Stillinger-Weber (force field) run on monoclinic ordered Cd0.5Hg0.25Zn0.25Te [Cm] finished: Hill-averaged shear modulus G_H = 18.64 GPa, Hill-averaged Young's modulus = 49.15 GPa, Poisson's ratio (Hill) = 0.318, aggregate compressional wave velocity V_P = 3.304 km s⁻¹, speed of sound (shear waves, polycrystal) = 1.705 km s⁻¹, Debye temperature from elastic wave velocities = 178.3 K
OFR2 run on tetragonal Pd5Ag2Sb [I4/mmm] finished: N(E) within ~0.2 eV of E_F = 0.442 states/eV per atom